TiO2(B), (0 0 1) surface plane, t_film = 6.3 Å by DFT (LDA) (remark: doubtful: it includes the strain energy of another functional's geometry) => surface energy γ 0.9 J/m²; vs measured: TiO2 (rutile, P42/mnm): mean surface energy = 2.2 J/m² (anhydrous surface)
BiNaH6 [R-3], Bi_Na (q = 0), -1.5% biaxial (0001) strain, 32-atom supercell, elemental reference states by PET-MAD-S 1.6 (machine-learned potential) => formation enthalpy 1.0 eV
Ni2CeAs2 (1 0 0) [I4/mmm], t_film = 4.0 Å by DFT-PBEsol => spin polarization around the Fermi energy 64.18 %
NaCl-type CsCl (0 0 1), t_film = 3.5 Å by DFT-r2SCAN => VBM depth below vacuum 5.9 eV; vs measured: CsCl (Pm-3m): ionisation energy = 7.71 eV (photoelectric threshold)